Within r2SCAN+rVV10, BaAuCrTe3 in P21/m is found to have a nearest neighbours (Cr–Te) of 2.73 Å, a nearest neighbours (Au–Te) of 2.78 Å and a nearest neighbours (Ba–Te) of 3.48 Å.
Within r2SCAN+rVV10, orthorhombic PdCa$_3$Sr in Pmn2$_1$, #31 is found to have a nearest neighbours (Ca–Pd) of 2.79 Å and a nearest neighbours (Sr–Pd) of 2.98 Å.
Within r2SCAN+rVV10, C16H14O7 in P-1 is found to have a nearest neighbours (C–H) of 1.08 Å, a nearest neighbours (C–O) of 1.21 Å and a nearest neighbours (C–C) of 1.37 Å.
Within r2SCAN meta-GGA, tetragonal TaTiN$_2$ in P4/mmm, #123 is found to have a nearest neighbours (Ta–N) of 2.15 Å and a nearest neighbours (Ti–N) of 2.15 Å.
hexagonal Nb$_4$SiC$_2$P in P$\bar{6}$m2, #187 was studied in r2SCAN meta-GGA, where its nearest neighbours (Nb–C) equals 2.22 Å, its nearest neighbours (Nb–P) equals 2.57 Å and its nearest neighbours (Nb–Si) equals 2.65 Å.
tetragonal GaCu$_4$Y$_2$Si$_3$ in P$\bar{4}$m2, #115 was studied in r2SCAN meta-GGA, where its nearest neighbours (Cu–Si) equals 2.32 Å, its nearest neighbours (Cu–Ga) equals 2.43 Å and its nearest neighbours (Y–Si) equals 3.02 Å.
Within r2SCAN meta-GGA, Ba2Ir3AuSn4 in P-4m2 is found to have a nearest neighbours (Ir–Sn) of 2.66 Å, a nearest neighbours (Au–Sn) of 2.74 Å and a nearest neighbours (Ba–Ir) of 3.54 Å.
monoclinic InAu$_2$Ba$_2$ in C2/c, #15 was studied in r2SCAN meta-GGA, where its nearest neighbours (Au–Au) equals 2.89 Å, its nearest neighbours (Au–In) equals 2.91 Å and its nearest neighbours (Ba–Au) equals 3.37 Å.
trigonal Mg$_2$SrCs$_3$H$_9$ in P$\bar{3}$m1, #164 was studied in r2SCAN meta-GGA, where its nearest neighbours (Mg–H) equals 1.99 Å, its nearest neighbours (Sr–H) equals 2.44 Å and its nearest neighbours (Cs–H) equals 3.07 Å.
Within r2SCAN meta-GGA, LiY2NbO6 in P21/c is found to have a nearest neighbours (Nb–O) of 1.98 Å, a nearest neighbours (Li–O) of 2.11 Å and a nearest neighbours (Y–O) of 2.22 Å.
rhombohedral UYbO$_4$ in R$\bar{3}$m, #166 was studied in r2SCAN+U, where its nearest neighbours (U–O) equals 2.10 Å and its nearest neighbours (Yb–O) equals 2.32 Å.
tetragonal GaAgSiO$_4$ in I$\bar{4}$, #82 was studied in r2SCAN meta-GGA, where its nearest neighbours (Si–O) equals 1.63 Å, its nearest neighbours (Ga–O) equals 1.83 Å and its nearest neighbours (Ag–O) equals 2.39 Å.
Ce3Al2I2 in C2/m was studied in r2SCAN+rVV10, where its nearest neighbours (Al–Al) equals 2.55 Å, its nearest neighbours (Ce–Al) equals 3.12 Å and its nearest neighbours (Ce–I) equals 3.21 Å.
Within r2SCAN+rVV10, tetragonal Bi$_3$InPd$_4$Ba$_2$ in P$\bar{4}$m2, #115 is found to have a nearest neighbours (Pd–Bi) of 2.75 Å, a nearest neighbours (Pd–In) of 2.77 Å and a nearest neighbours (Ba–Pd) of 3.59 Å.
orthorhombic CuPO$_4$ in Pnma, #62 was studied in r2SCAN meta-GGA, where its nearest neighbours (P–O) equals 1.53 Å and its nearest neighbours (Cu–O) equals 1.80 Å.
Within r2SCAN+rVV10, monoclinic C$_7$H$_{12}$N$_4$O$_5$ in P2$_1$, #4 is found to have a nearest neighbours (H–O) of 0.98 Å, a nearest neighbours (H–N) of 1.01 Å, a nearest neighbours (C–H) of 1.09 Å, a nearest neighbours (N–N) of 1.13 Å and a nearest neighbours (C–O) of 1.24 Å.